Computed values

r²SCAN+rVV10//rev-vdW-DF2 gives C2H4 adsorbed on Si-terminated CoSi2(111) (remark: the same calculation in rev-vdW-DF2 missed its lab check) an adsorption energy, with more negative values meaning stronger binding of -1.09 eV and a formation energy relative to CH<sub>4</sub>(g) and H<sub>2</sub>(g) of 1.53 eV.
r²SCAN+rVV10 predicts that the removal of one surface atom as Ni(g) on initially bare NiSi(010), in the setting Pnma, whose b is the shortest axis, after adsorbing 14.2 Cl per nm² (1.13 nm² cell) (remark: not checked against measurements; a rebuilt layer, which a real surface needn't reach; an upper bound; the starting surface has a lower form) has an energy of removal at the most favourable site found, using surface ligands where any are needed of 5.33 eV.
HSE06 ΔSCF on r²SCAN+rVV10 geometries predicts that an O atom (in C3H7Cl2HfO; bonded to C and Hf) of the adsorbed product of the step O-HfCl3* + iPrOH → O-HfCl2(OiPr)* + HCl (earlier: HfCl4 binds at O-H and loses Cl as HCl) on α-cristobalite SiO<sub>2</sub>(101) slab with single (Q3) silanols at a coverage of 4.9 nm⁻² (at a coverage of 0.61/nm²) (remark: not checked against measurements; the product may have lower forms) has a core-level O 1s binding-energy shift (relative to O bonded to H and C in gaseous iPrOH) of -1.54 eV.
HSE06 predicts that a V_O–Al complex (2 Al in place of 2 Hf adjacent to the vacancy) near the HfO<sub>2</sub>/In<sub>3</sub>GaZn<sub>2</sub>O<sub>8</sub> interface (both amorphous) (0.1 Å deep in a-HfO<sub>2</sub>, measured from interface 1) (remark: one site in one model) has a total spin magnetisation in charge state +2 of 0.00 μ_B.
RPBE//rev-vdW-DF2 predicts that SiBrCl<sub>2</sub>(ads) → SiBrCl(ads) + Cl(ads) on Si-terminated C54-phase TiSi<sub>2</sub>(111) (remark: not checked against measurements) has a ΔE<sub>rxn</sub> (species adsorbed separately) of 0.09 eV.
PBEsol gives a periodically ordered alloy containing 1 Y_Al per 8 Al lattice sites in aluminum nitride (P6<sub>3</sub>mc) (WZ structure, P3m1 Al<sub>7</sub>YN<sub>8</sub> cell, charge state q = 0, tension ∥ [0001], other σ<sub>ij</sub> = 0) (remark: not checked against measurements; earlier instabilities weren't tested; the crystal gives way abruptly) a theoretical tensile strength, taken at the first true-stress peak of 29.8 GPa and an ε<sub>eng</sub> at peak tensile stress of 14.1 %.
r²SCAN + T-matrix and Boltzmann transport gives a nickel substitutional on silicon in zinc-blende GeSi (ordered model, charge q = 0) (remark: this method missed its lab check; rough, as its electronic state depends on the k-points; the real, disordered material conducts heat much less well) a phonon thermal conductivity at room temperature and a defect density of 1 × 10¹⁷ cm⁻³ of 123 W m⁻¹ K⁻¹, a lattice thermal conductivity at room temperature for a defect concentration of 1 × 10¹⁸ cm⁻³ of 105 W m⁻¹ K⁻¹, a phonon thermal conductivity at room temperature and a defect density of 1 × 10¹⁹ cm⁻³ of 63.9 W m⁻¹ K⁻¹ and a lattice thermal conductivity (LTC) with 1 × 10^20 defects/cm^3 at room temperature of 21.8 W m⁻¹ K⁻¹.
B2GP-PLYP-D3(BJ)//ωB97X-D3(BJ) predicts that the loss of O⁻ from MoO<sub>2</sub>Cl(NH<sub>2</sub>) on gas-phase electron attachment to leave neutral MoOCl(NH<sub>2</sub>) (remark: not checked against measurements; a ground state's spin is unsure) has a thermochemical threshold at 0 K of 5.39 eV.
scalar-relativistic PBE0 predicts that a two-atom system of uncharged H and Mo in free space (energies in the center-of-mass system, collision at zero impact parameter, lowest state found) (remark: not checked against measurements) has a turning-point distance for a collision energy of 1000 eV of 0.185 angstrom and a turning-point distance for a collision energy of 3000 eV of 0.0986 angstrom.
r2SCAN predicts that (Gd, Nb) co-doped monoclinic ZrO<sub>2</sub> (P21/c) with 12.5% Gd and 12.5% Nb on the cation sites (no applied stress, one SQS realization with cell contents Zr<sub>24</sub>Gd<sub>4</sub>Nb<sub>4</sub>O<sub>64</sub>) (remark: not checked against measurements) has a smallest of the three pseudocubic lattice parameters of 5.172 angstrom, an intermediate-length cell edge in the pseudocubic setting of 5.255 angstrom and a length of the longest pseudocubic cell edge of 5.351 angstrom.
RPBE//rev-vdW-DF2 gives the reaction C2H6* → 2 CH3* on Mo(321) a transition-state energy relative to the gas-phase reactant of 1.92 eV.
CCSD(T)//ωB97X-D3(BJ) gives the reaction P(O)H(g) + e⁻ → PH⁻(g) + O(g) (remark: not checked against measurements) a thermochemical threshold at 0 K of 4.83 eV.
rev-vdW-DF2 gives substitutional Ta at the Ru site 0.2 Å below the Ru/Si-terminated (110) surface of CsCl-type RuSi a Ta height above the topmost atoms of the clean surface of 0.05 angstrom, an off-site displacement of Ta of 0.22 angstrom, a nearest Ta–Si separation of 2.66 angstrom, a nearest Ta–Ru separation of 2.91 angstrom, a Bader charge on Ta of 0.94 e and a largest shift in a host atom's position of 0.18 angstrom.
rev-vdW-DF2 predicts that I substituting for one Mo atom at a depth of 0.6 Å in Si-terminated Mo<sub>3</sub>Si(110) (off-site relaxation of I) (remark: metastable, as the impurity lies lower away from the site) has an I height above the topmost atoms of the clean surface of 0.97 angstrom, an off-site displacement of I of 2.17 angstrom, a nearest I–Si separation of 2.86 angstrom, a nearest I–Mo separation of 2.96 angstrom, a Bader charge on I of -0.25 e and a largest shift in a host atom's position of 0.14 angstrom.
ωB97M-V//ωB97X-D3(BJ) predicts that gas-phase OH elimination from WF<sub>4</sub>(OH)⁻ yielding WF<sub>4</sub>⁻ (remark: not checked against measurements; a ground state's spin is unsure) has a D(0 K) of 3.80 eV.
RPBE on r²SCAN geometries predicts that zinc diffusion via vacancies in scandium trialuminide (Pm-3m) (replacing aluminum, with an aluminum-site vacancy as its partner) (remark: the same calculation in r2SCAN missed its lab check) has a Q at fixed vacancy concentration of 0.96 eV.
ωB97M-V//ωB97X-D3(BJ) predicts that the gas-phase dissociation Cu(hfac)⁺ → Cu + hfac⁺ (rearranged) (hfac: hexafluoroacetylacetonato) (remark: not checked against measurements; the double hybrid and the other functionals disagree) has a D(0 K) of 4.85 eV.
transition-state theory on optB88-vdW//r²SCAN+rVV10 predicts that bis(ethylbenzene)molybdenum adsorbed on a full inhibitor layer of pyridine (bound by pyridine → C5H4N* + ½ H2; 4.7 per nm²) on clean tungsten (110) surface (supercell area 1.48 nm², p<sub>gas</sub> = 10 Pa) (remark: not checked against measurements; a structure isn't fully relaxed; with estimated vibrations) has a log10 of the equilibrium fractional coverage of the molecular (non-dissociated) precursor state at 250 °C, ignoring its reactions of -6.3.
optB88-vdW//rev-vdW-DF2 gives SiHF<sub>2</sub> adsorbed on the Si-terminated NbSi<sub>2</sub>(10-12) surface (remark: the same calculation in rev-vdW-DF2 missed its lab check) a formation energy relative to HF(g), SiH<sub>4</sub>(g) and H<sub>2</sub>(g) of -3.18 eV.
r2SCAN gives Ti-doped m-ZrO<sub>2</sub> (P21/c), 12.5 cat% Ti (no applied stress, one SQS realization with cell contents Zr<sub>28</sub>Ti<sub>4</sub>O<sub>64</sub>) (remark: not checked against measurements) an average high-frequency dielectric constant ε<sub>∞</sub> of 5.07.
ωB97X-D3(BJ) gives an intermediate of the gas-phase ligand exchange ScCp2Cl + BH3 → ScHCp2 + BH2Cl (singlet, with both the old and the new bonds) a r_B–Cl (bond formed during the reaction) of 1.96 angstrom and a MBO of the B–Cl bond that forms in the reaction of 0.69.
transition-state theory on r²SCAN+rVV10 predicts that MoO2Cl2 adsorbed on a full inhibitor layer of (dimethylamino)trimethylsilane (bound by SiMe3(NMe2) + H* → SiC3H9* + C2H7N; 2.0 per nm²), less one molecule per cell, on β-Si<sub>3</sub>N<sub>4</sub>(0001) slab carrying 6.0 OH and 6.0 NH surface groups per nm² (surface cell area 1.50 nm²) (remark: not checked against measurements; the slab has a lower form; with estimated vibrations) has an Arrhenius E<sub>a</sub> for molecular desorption at 400 °C of 0.76 eV, a log10(ν<sub>des</sub> / s⁻¹) for desorption of the intact molecule at 400 °C of 17.0, a decadic logarithm of the molecular desorption rate constant in s⁻¹ at 250 °C of 9.7, a decadic logarithm of the molecular desorption rate constant in s⁻¹ at 400 °C of 11.3 and a decadic logarithm of the molecular desorption rate constant in s⁻¹ at 550 °C of 12.3.
B2GP-PLYP-D3(BJ)//ωB97X-D3(BJ) gives the gas-phase dissociative ionization e⁻ + Ru(allyl)(CO) → Ru(allyl) + CO⁺ + 2 e⁻ (remark: not checked against measurements) a thermochemical threshold at 0 K of 16.34 eV.
PBEsol predicts that the Mn-decorated (11-22)[1-100] symmetric tilt grain boundary in hcp Ru (solute coverage 1.06 atoms/nm²) (remark: the same calculation in r2SCAN missed its lab check; the functionals disagree on the sign) has a segregation energy at the most stable site, relative to the most stable site in bulk Ru (negative = bound) of 0.02 eV.
scalar-relativistic LDA gives an isolated pair of neutral Mg and As atoms (lowest electronic state found, classical scattering by the repulsive part of the potential, by centre-of-mass energy) (remark: not checked against measurements) a momentum-transfer cross section at 100 eV of 3.04 Å², a momentum-transfer cross section at 300 eV of 1.77 Å², a momentum-transfer cross section at 1000 eV of 0.880 Å² and a momentum-transfer cross section at 3000 eV of 0.402 Å².
optB88-vdW//r²SCAN+rVV10 predicts that the reaction Mo(CO)6 → Mo(CO)5* + CO* on clean platinum (111) surface (surface cell area 1.07 nm²) (remark: not checked against measurements; its electronic state is in doubt) has a ΔE, separated reactants → adsorbed products, annealed surface of -3.11 eV.
r²SCAN + one-dimensional multiphonon theory with HSE06 coupling predicts that an interstitial boron atom in baddeleyite-type hafnium oxide (total magnetization (μB): 0 for q = +3, 1 for q = +2, metastable minimum for q = +3) (remark: one charge is never the lowest (negative U); the carrier changes its orbital on the way; the host also self-traps holes; the repulsion is overstated; such values missed their lab check badly, and real capture can be far faster) has a direct MPE hole capture cross section at room temperature (initial charge +2) of 1.5e-23 cm².
B2GP-PLYP-D3(BJ)//ωB97X-D3(BJ) predicts that gaseous SiCl3(dmp) (name: trichloro(3-dimethylaminopropyl)silane) (remark: not checked against measurements) has an IP_vert of 8.60 eV, an ionization energy (adiabatic) of 7.71 eV, an EA (adiabatic) of 0.27 eV and a first VDE of the corresponding monoanion of 2.21 eV.
ωB97M-V//r²SCAN+rVV10 predicts that the etch step H2O2(g) → H2O (near the surface, with no covalent bond to it) + O (on the site's own Ge and its neighbour Si), with the surface's Ge-Si (the named bond) parted (the first reaction of H2O2 near the Ge-Si dimer bond of (*Si)2(*SiH)GeH; Ge in place of the reacting Si atom) on (2×1) Si(100) with H on every dimer atom, one each (1.18 nm² supercell) (remark: r2SCAN+rVV10 missed its lab check on barriers; another bond may react more easily) has an intrinsic barrier from the adsorbed state of 1.33 eV, an energy of the transition state relative to the isolated reactants of 1.09 eV, an E<sub>a</sub>,rev of 5.83 eV and an overall barrier (largest rise from any state to a later one) of 1.33 eV.
ωB97M-V//ωB97X-D3(BJ) predicts that the gas-phase dissociation SiH3(tBu) → SiH3 + tBu (remark: not checked against measurements) has a 0 K bond dissociation energy of 3.38 eV.
ωB97M-V//ωB97X-D3(BJ) predicts that the gas-phase dissociative ionization e⁻ + TeO2F2 → TeO2F + F⁺ + 2 e⁻ (remark: not checked against measurements) has a thermochemical threshold at 0 K of 20.76 eV.
r2SCAN gives erbium-doped Hf<sub>0.5</sub>Zr<sub>0.5</sub>O<sub>2</sub>, monoclinic P21/c polymorph, 6.25% cation-site substitution, 1.56% of O sites vacant as compensation (film constrained in plane to the (111) net of the polar phase, biaxially strained by 0%, own lowest-energy orientation, alloy modeled by one Hf<sub>15</sub>Zr<sub>15</sub>Er<sub>2</sub>O<sub>63</sub> SQS) (remark: not checked against measurements; the monoclinic phase is strongly distorted; 4f levels left out) a calculated bandgap (counting any defect levels) of 4.36 eV.